Calculated properties

LiF in Fm-3m by BLYP -> long-wavelength transverse optical (TO) phonon frequency 245 cm-1 [experimental value: zone-centre TO phonon 306 cm⁻¹ (295 K, main mode of two-oscillator fit, infrared reflectivity oscillator fit)]
B2 TlBr by BEEF-vdW -> long-wavelength transverse optical (TO) phonon frequency 24.1 cm-1 [experimental value: zone-centre TO phonon 43 cm⁻¹ (infrared reflectivity oscillator fit)]